Calculated properties

According to rev-vdW-DF2, the band of the symmetric Si-C stretch of CH3 bonded to Si (mixed with the symmetric Si-O stretch of O bonded to two Si; motion of the slab's own bonds; one mode per cell) at the reacting site after the step O-H* + SiMe3(OEt) → O-SiMe3* + EtOH on amorphous SiO2 with a surface OH density of 4.1 nm⁻² (cell area 1.5 nm²) (remark: one small patch, and a learned potential made the glass; the product may have lower forms) has an average interatomic distance in the bonds that stretch of 1.867 Å.